m-ZrO2, pair made of an oxygen vacancy and an aluminum atom occupying a zirconium lattice site, charge 0, spin 1/2, on the O site with 3 Zr at a mean 2.09 Å, about C1 symmetry, nucleus: Zr with 6 O at 2.04 to 2.29 Å, 3.45 Å from the atom with the most spin / r2SCAN on HSE06 geometries (remark: hardly checked against measurements for such a metal; the orbital term is left out, and may be large; the isotropic part lacks core polarization; in a test radical the isotropic part was over 25% off the all-electron value) / b(⁹¹Zr) (axial hf coupling, A∥ = a + 2b): -10.7 MHz
ordered Hf0.5Zr0.5O2 (Pc, monoclinic), cobalt atom occupying a hafnium lattice site, polar orthorhombic phase, Hf and Zr in alternate (001) planes, charge +1, spin 1, about C1 symmetry, nucleus: Zr with 7 O at 2.08 to 2.29 Å, 3.63 Å from the atom with the most spin / PBEsol on HSE06 geometries (remark: hardly checked against measurements for such a metal; a lower, rearranged state exists; the ground state is unsure; another electronic state than HSE06's; the isotropic part lacks core polarization) / b(⁹¹Zr) (axial hf coupling, A∥ = a + 2b): -1.01 MHz